Calculated properties

compound & functional & remark & energy of the broken-symmetry singlet relative to the quintet [kJ/mol] \\
\hline
gaseous [Mo(OiPr)4]2 & ωB97M-V//PBE0-D3(BJ) & a ground state's spin is unsure & 13.7 \\